Computed values

[DFT (r2SCAN)] Ba1 O5 Ti2 in C2, (001)-oriented surface (remark: may be polar): surface energy σ = 1.52 J m-2
[Boltzmann equation in r²SCAN+rVV10] As1 In2 Sb1 in P-4m2: off-diagonal fraction κOD/κL at 300 K (BTE, r2SCAN) = 0.00 %, mean fractional phonon linewidth at T = 300 K from r²SCAN Boltzmann transport calculations = 1.10 %
[DFT (r2SCAN)] Mo3 Ti5 in Pmm2: hyperbolic bandwidth = 0.00 eV, chroma = 3, lightness in CIE L*a*b* colour space = 79.7, color coordinate a* = 0.00, yellowness (b*) = 3, minimum principal-axis plasma energy ħω_p,min = 3.44 eV
[DFT (r2SCAN)] N5 Sc8 in R-3m: modulus of rigidity (G) = 91 GPa, modulus of elasticity in tension = 224 GPa
[DFT (r2SCAN)] Ti3Co4Zn in R-3m, (01-18) surface: surface energy σ = 2.36 J m-2
[DFT (r2SCAN)] Al4 As4 Cd1 Se1 in R3m, (11-20)-oriented surface: surface energy σ = 0.71 J m-2
[r²SCAN+rVV10] Y5SnTe4 in I4/m: magnetic moment = 0.00 μ_B/atom
[PBE0] Ba1 O3 in Aea2: atomic volume = 17.0 A^3/atom
[hybrid DFT (HSE06)] BaSn(BO3)2 in R-3: theoretical smallest valence-to-conduction band separation at the same k-point = 6.00 eV, theoretical band gap with SOC = 5.72 eV
[DFT (r2SCAN)] Mg3 Y4 Zn1 in P4/mmm, (001)-oriented surface: surface energy σ = 0.99 J m-2
[DFT (r2SCAN)] Zn2Si2SbAs3 in C2: atomic volume = 22.9 A^3/atom
[DFT (PBEsol)] Co7 Ni3 in Amm2: magnetic moment = 1.34 μ_B/atom